With HSE06+D3, we obtain for TiPtS4 (space group P-3m1) a ρ_calc of 5.302 g/cm^3, a mean NN distance of 2.391 Å, a unit-cell parameter a of 3.466 Å, a unit cell dimension c of 22.35 Å and an average Ti-site bond length (6 nearest neighbors) of 2.425 Å. With PET-OMat-S (machine-learned potential), we obtain for HgZn3Se3Te (space group P3m1) an average volume per atom of 26.7 Å^3/atom. Calculations on Nb3Ta5 (space group P4/mmm) with DFT-PBEsol yield a DOS within ~0.2 eV of EF of 1.352 states/eV per atom. With MACE-MPA-0 (machine-learned potential), we obtain for Ag4CuCl5 (space group R3m) a C44 of 2.48 GPa, a Poisson's ratio (Voigt–Reuss–Hill average) of 0.450, a vL (polycrystal) of 2.885 km s⁻¹, a transverse sound velocity vt of the polycrystalline aggregate of 0.872 km s⁻¹ and a ΘD (elastic) of 99.71 K. Calculations on C10H24N2NiO6 (space group C2) with r2SCAN+SOC yield a largest local magnetic moment (spin contribution) of 1.670 Bohr magnetons and a highest atom-resolved orbital moment mL in absolute value of 0.074 Bohr magnetons. With r2SCAN+rVV10, we obtain for Y2IrPd3 (space group R-3m) a DOS within ~0.2 eV of EF of 0.718 states/eV per atom. Calculations on Ba2SnSeS6 (space group Pmn2_1) with DFT (r2SCAN) yield a ρ_calc of 4.244 g/cm^3, a mean NN distance of 2.534 Å, a unit-cell parameter a of 6.958 Å, a unit-cell parameter b of 6.512 Å, a unit cell dimension c of 11.48 Å and an average Se-site bond length (6 nearest neighbors) of 2.594 Å. With DFT-PBEsol, we obtain for Ca3In3Sn2VO14 (space group P321) a reflectance at 589 nm of 18.13 %, a n at 193 nm of 1.751, a k (193 nm) of 0.730 and a photon energy at which the absorption coefficient reaches 10 μm⁻¹ of 2.555 eV. Calculations on Cu4TeSeS6 (space group P1) with PET-OMat-S (machine-learned potential) yield a shear modulus (VRH average) of 21.09 GPa, a VRH-averaged elastic modulus E of 55.56 GPa, a Poisson's ratio (Voigt–Reuss–Hill average) of 0.317, a vL (polycrystal) of 4.170 km s⁻¹, a transverse sound velocity vt of the polycrystalline aggregate of 2.157 km s⁻¹ and a ΘD (elastic) of 265.1 K. Calculations on Pt5Se6Te4 (space group P-3m1) with HISS yield a DOS within ~0.4 eV of EF of 0.234 states/eV per atom. Calculations on RhSeSO8 (space group Cm) (at 4 GPa) with vdW-DF-C09 yield a net magnetization of 0.09 μB per atom. With DFT-PBEsol, we obtain for CaHF (space group Pmmn) an average volume per atom of 13.2 Å^3/atom.